At the r2SCAN on r2SCAN+rVV10 geometries level, a surface Mo atom (bonded to O and 10 Mo, and to Cl of the adsorbate; 1.1 Å below the adsorbate-free surface's top heavy atom; one of 4 alike) beside reacted TiCl4 (split into Cl2Ti (on Mo and O) and 2 × Cl (on Mo)) on Mo(110)-(2×1) with 0.5 ML of O in threefold hollow sites (at a coverage of 0.89/nm²) (remark: other products may be lower) shows a Bader charge of Mo (ground state) of 0.36 e, a Bader charge of Mo (with the core hole, counting its charge) of -0.09 e and a range of the initial-state Mo 3d5/2 shifts over the like atoms (highest less lowest) of 0.14 eV.